Rb3As4OBr2Cl4F7 (P1) by G0W0 with the Bethe-Salpeter equation (from r2SCAN) -> calculated Eg^opt (G0W0+BSE) 5.03 eV, lowest direct exciton energy (G0W0+BSE) 5.03 eV, calculated exciton binding energy Eb accounted for in the optical band gap 2.01 eV
GeNb2O6 (C2/c) by G0W0 with the Bethe-Salpeter equation (from r2SCAN) -> calculated Eg^opt (G0W0+BSE) 2.91 eV, lowest direct exciton energy (G0W0+BSE) 2.95 eV, Eb (lowest singlet exciton, G0W0 QP levels) 0.33 eV